Simulation summary

Within PBEsol on HSE06 geometries, the Y–Ga complex (Y_Zr–Ga_Hf) in HfZrO4 [Pc, monoclinic] (polar orthorhombic phase, Hf and Zr in alternate (001) planes, charge -1, spin 1/2, about C1 symmetry, nucleus: O with 2 Hf at 2.03 to 2.23 Å and 1 Zr at 2.18 Å, 2.51 Å from the atom with the most spin) (remark: this charge is never the stable one) is found to have a ¹⁷O isotropic hyperfine coupling constant of -14.3 MHz, a ¹⁷O anisotropic hfi parameter (A∥ − a)/2 of -25.1 MHz and a N↑ − N↓ in the atom's Voronoi cell of 0.160 electrons.
Within r²SCAN+rVV10, a freestanding (0001)-oriented film of wurtzite ZnO (P63mc, 6 cation layers thick) (2×2 surface unit cell (36 Å²) with 2 each of OH⁻ and H⁺ adsorbed on the positive and negative sides, respectively) (remark: not checked against measurements) is found to have a mean metal–ligand bond distance ⟨d⟩ in metal layer 1 numbered from the positive polar face of 2.029 Å, a mean metal–ligand bond distance ⟨d⟩ in metal layer 2 numbered from the positive polar face of 1.975 Å, a mean metal–ligand bond distance ⟨d⟩ in metal layer 3 numbered from the positive polar face of 1.972 Å, a mean metal–ligand bond distance ⟨d⟩ in metal layer 4 numbered from the positive polar face of 1.971 Å, a mean metal–ligand bond distance ⟨d⟩ in metal layer 5 numbered from the positive polar face of 1.972 Å and a mean metal–ligand bond distance ⟨d⟩ in metal layer 6 numbered from the positive polar face of 1.956 Å.
Within HSE06 ΔSCF, an added S atom (bonded to 2 Si at 2.15 to 2.18 Å with an angle of 89°; 0.7 Å into the amorphous SiO2 from the interface) at a Si dangling bond (backed by three Si, a model of the Pb1 centre) with added S (charge +1; at the interface) in a stack of SiO2 on (001)-oriented Si (remark: atoms' shifts narrowly missed their lab check; one small model of the interface) is found to have a Si-VBM-referenced S 2p3/2 binding energy E_b with single-line calibration to experiment of 161.62 eV.
Within r²SCAN on HSE06 geometries, an Au substitutional on Al in AlN (charge -1, spin 1/2, about C3v symmetry, nucleus: N with 3 Al at 1.81 to 1.84 Å and 1 Au at 2.20 Å, 2.2 Å from the atom with the most spin, mean of 3 alike) is found to have a ¹⁴N quadrupole coupling constant e²qQ/h of 1.66 MHz and a N↑ − N↓ in the atom's Voronoi cell of 0.063 electrons.
Randomly placed Ga atoms on Ru sites in Ru [P63/mmc] (3.1 per 100 lattice sites) was studied in r²SCAN on PBEsol geometries, where its approximate percentage of the projected density of states at E_F on Ru atoms equals 99 % and its approximate percentage of the projected density of states at E_F on Ga atoms equals 1 %.
The Zr–Cl complex (Zr_Al–Cl_O) in α-Al2O3 (global-minimum configuration found for each charge state) was studied in HSE06 hybrid DFT (remark: the pair may not be bound; not checked against measurements), where its Ω_rel for q = +2 with E_F at the valence-band maximum equals 21.2 Å³, its relaxation volume (charge state +2, electron reservoir at the CBM) equals 37.6 Å³, its formation energy shift per percent of tensile biaxial (001) strain, q = +2, at E_F = E_V equals -440 meV/%, its strain sensitivity of the defect formation energy under [100] uniaxial tensile stress, signed minimum over orientations (q = +2, Fermi level at VBM) equals -192 meV/% and its formation energy change per unit tensile strain under [100] uniaxial stress, highest value over orientations, q = +2, E_F at the valence band maximum equals -131 meV/%.
An O atom (bonded to 1 In and 2 Ga; 3.39 Å from the defect) at an O vacancy holding two H (charge 0; as two H on metals; the missing O was bonded to 1 In and 2 Ga; nearest metals Ga at 2.0 Å, Ga at 2.2 Å, In at 2.3 Å, Ga at 2.8 Å and Ga at 3.5 Å) in amorphous In-Ga-O with In:Ga = 1:2 was studied in r2SCAN meta-GGA (remark: not checked against measurements; a learned potential made the glass; with the core hole its sign may differ), where its O 1s binding energy shift without final-state effects, relative to the O average in the defect-free film equals -0.02 eV and its O 1s BE shift (initial state only, same atom, defective minus pristine) equals 0.10 eV.
Within PBEsol on HSE06 geometries, Hg on Si's site in alpha-quartz SiO2 [P3221] (charge -1, spin 1/2, about C2 symmetry) is found to have a summed spin population Σρ(Hg) of 0.22 electrons, a summed spin population Σρ(O) of 0.76 electrons and a summed spin population Σρ(Si) of 0.01 electrons.
Within HSE06-D3(BJ)//r²SCAN+rVV10, the reaction O-H* + SiMeCl3 → O-SiMeCl2* + HCl (first ligand exchange) on hydroxylated HfO2(-111) of the monoclinic phase, with 2.3 terminal and 2.3 bridging OH groups per nm² (cell area 1.31 nm²) is found to have a calculated thin-slab E_g including surface states prior to reaction of 5.93 eV, a slab HOMO energy vs. vacuum before reaction of -7.75 eV, a vacuum-referenced LUMO level of the slab prior to the reaction of -1.82 eV, a calculated HOMO–LUMO gap of the thin slab after reaction (including surface states, any gaseous by-product removed) of 5.92 eV, a vacuum-aligned highest occupied eigenvalue of the slab in the final state without any gas-phase product of -7.83 eV and an energy of the slab's lowest unoccupied state relative to the vacuum level after reaction and removal of any gas-phase product of -1.91 eV.
Within LAK on r²SCAN geometries, an O atom (bonded to 4 In at 2.13 to 2.23 Å) in In2O3 in the amorphous phase (melt-quench model no. 7, without defects) (remark: such values missed their lab check; a learned potential made the glass) is found to have a ¹⁷O QCC (C_Q) of 1.18 MHz.
Within optB86b-vdW on r²SCAN geometries, Ca migration by the vacancy mechanism in TiSi2 [Cmcm] (on Si's site, paired with a vacancy of Si, axes a < c < b) (remark: the same calculation in r2SCAN missed its lab check) is found to have an activation energy of diffusion at a fixed vacancy concentration of 0.34 eV.
An In atom (neighbours O at 2.07, 2.14, 2.16 and 2.33 Å; H at 1.81 Å; nearest metal Zn at 3.30 Å; 1.81 Å from the defect) at an O vacancy holding two H (charge +2; as one H on metal and a hydroxyl; the missing O was bonded to 3 In; nearest metals In at 1.9 Å, In at 2.2 Å, In at 2.7 Å, In at 3.1 Å and In at 3.3 Å) in amorphous In-Zn oxide (In:Zn = 5:1) was studied in r²SCAN ΔSCF (remark: not checked against measurements; a learned potential made the glass; without the cell's charged background, about 0.2 eV higher per unit of positive charge), where its indium 3d core-level binding energy minus its mean value in the film without defects equals 0.62 eV.